| compound | theory | remark | result |
|---|---|---|---|
| cubic Ni(110)/orthorhombic NiSi(001) junction | r2SCAN+rVV10 | - | work of separation 4.35 J/m²; shortest interatomic distance across the interface 2.27 Å; Φ(film) − Φ(substrate) -0.282 eV |
| hexagonal AuSn(10-11)/orthorhombic La4O4Se3(010) junction | r2SCAN+rVV10 | this method failed a lab check: work of separation | work of separation 1.14 J/m² |